{"compound": "VNb", "space_group": "Pmm2", "method": "DFT-LDA", "theoretical bandgap energy [eV]": 0.00}
{"compound": "CsRbLaRuO6", "space_group": "F-43m", "method": "GGA-PBEsol", "theoretical bandgap energy [eV]": 0.00}
{"compound": "La2YCu3O6", "space_group": "C2/m", "method": "BLYP", "theoretical bandgap energy [eV]": 2.68}
{"compound": "HfTi2N3", "space_group": "C2/m", "system": "-0.5% (010) biaxial strain", "method": "r2SCAN meta-GGA", "theoretical bandgap energy [eV]": 0.00}
{"compound": "SiMnSe4", "space_group": "C2/m", "system": "+1% (100) biaxial strain", "method": "HSE12s", "theoretical bandgap energy [eV]": 0.00}
{"compound": "Lu2InSi2", "space_group": "Immm", "system": "lattice fixed to that of Lu2AlSi2", "method": "HSE06 hybrid DFT", "theoretical bandgap energy [eV]": 0.00}
{"compound": "Cd5Be3S7Te", "space_group": "Cm", "system": "uniaxial strain ∥ [010]: -3%", "method": "HSE06 hybrid DFT", "theoretical bandgap energy [eV]": 2.16}
{"compound": "WNi4", "space_group": "I4/m", "method": "HSE12", "theoretical bandgap energy [eV]": 0.00}